Relaxed structures from a DFT study of these cases:
- the reaction HBr(g) → HBr(surface, split or whole) on initially bare amorphous HfO2, after adsorbing 0.8 HBr per nm²
- the reaction HBr(g) → HBr(surface, split or whole) on initially bare amorphous HfO2, after adsorbing 2.5 HBr per nm²
- the removal of one surface atom as H2O(g) on initially bare amorphous HfO2, after adsorbing 2.5 HBr per nm²
- the reaction HBr(g) → HBr(surface, split or whole) on initially bare amorphous HfO2, after adsorbing 5.0 HBr per nm²
- the removal of one surface atom as HfBr4(g) on initially bare amorphous HfO2, after adsorbing 5.0 HBr per nm²
- the removal of one surface atom as H2O(g) on initially bare amorphous HfO2, after adsorbing 5.0 HBr per nm²

They can include metastable forms and reference structures, such as a clean host or a free molecule. Learned potentials proposed many of the starting structures, and made any amorphous part.

The surface at one coverage (Br12H18Hf28O59), relaxed in r2SCAN+rVV10 with the first 49 atoms held:
117
Lattice="11.0452 0 0 -0.3012 10.8186 0 0 0 31" pbc="T T F"
H 3.936 6.808 2
O 4.147 7.473 2.655
H 0.503 1.544 3.021
H 2.618 3.776 3.005
O 1.034 0.885 3.479
O 1.971 3.436 3.627
H 6.892 8.544 3.691
O 1.544 9.102 3.869
O 9.528 8.735 4.066
Hf 3.057 7.979 4.209
H 4.377 10.627 4.22
O 2.018 6.307 4.3
O 4.565 9.685 4.311
O 6.901 8.257 4.61
Hf -0.088 9.996 4.559
O 10.165 4.413 4.75
Hf 2.333 1.742 4.914
O 4.261 1.958 4.916
Hf 1.026 4.792 4.981
H 6.879 6.044 4.958
O 9.872 0.572 5.287
O 6.962 5.309 5.578
O 7.571 2.533 5.751
Hf 8.725 8.243 5.782
O 1.72 0.124 5.932
Hf 5.617 9.168 6.042
O 1.548 3.061 6.129
Hf 8.717 4.309 6.109
O 3.958 7.954 6.117
Hf 5.618 2.347 6.356
O 9.403 6.454 6.389
O 10.53 9.066 6.431
O 5.564 0.263 6.567
Hf 8.797 1.012 6.78
O 7.66 9.826 6.836
O 0.983 5.385 6.872
O 5.046 4.194 6.951
O 6.887 7.56 6.973
O 9.74 2.813 7.215
Hf 6.206 5.764 7.69
O 1.466 8.172 7.661
Hf 0.733 10.249 7.7
Hf -0.152 6.857 7.828
Hf 0.517 3.438 7.92
O 7.726 4.499 7.956
O 4.279 2.079 8.061
O 6.846 1.814 8.203
Hf 3.387 7.977 8.179
O 5.192 9.052 8.168
O 10.041 0.187 8.194
O 4.184 6.159 8.343
O 1.074 1.512 8.436
O 10.306 5.053 8.629
O 2.827 10.191 8.559
Hf 5.208 0.337 8.665
O 9.384 8.134 8.749
Hf 4.035 3.967 8.804
Hf 7.327 8.689 8.79
O 2.046 4.105 9.128
O 6.836 6.833 9.466
Hf 7.396 3.189 9.607
O 5.78 4.375 9.583
O 6.667 10.468 9.56
O 0.47 9.921 9.72
Hf 10.719 1.083 9.935
O 0.374 6.918 9.988
O 8.818 1.733 10.142
O 2.831 8.12 10.197
O -0.02 3.143 10.25
O 4.389 0.234 10.598
Hf 10.25 5.151 10.61
Hf 2.319 10.025 10.611
O 3.802 2.796 10.661
Hf 10.023 8.572 10.676
O 8.296 4.674 10.773
O 7.921 8.764 10.87
O 6.502 1.902 11.07
Hf 1.924 3.434 11.093
O 3.289 5.264 11.063
Hf 7.957 0.206 11.215
O 1.48 1.194 11.261
O 9.637 10.528 11.251
Hf 7.374 6.47 11.399
Hf 1.96 6.775 11.501
O 9.39 6.807 11.529
H 4.134 5.159 11.55
O 0.875 5.071 11.74
O 0.871 8.674 11.879
Hf 4.798 1.69 12.002
Br 5.043 7.717 12.065
H 1.333 1.035 12.211
H 5.565 9.632 12.297
O 5.997 10.509 12.545
Br 5.973 4.594 12.83
H 0.741 8.89 12.823
Br 2.947 10.438 13.281
Br 8.721 1.495 13.509
O 7.66 7.161 13.464
H 6.173 10.411 13.532
Br 2.696 3.066 13.575
H 8.498 7.587 13.763
H 6.959 7.507 14.039
O 5.5 1.781 14.063
Br 2.149 6.825 14.05
Br 9.953 4.676 14.195
H 6.365 2.137 14.321
H 0.046 5.559 14.269
Br 10.004 9.039 14.352
H 4.96 1.572 14.906
Br 6.569 9.624 15.449
Hf 9.217 0.089 15.993
Br 0.418 1.249 15.963
H 3.269 1.04 16.127
O 4.218 1.217 16.186
H 4.624 0.428 16.566
Br 7.879 2.003 16.921
Br 9.242 9.579 18.037
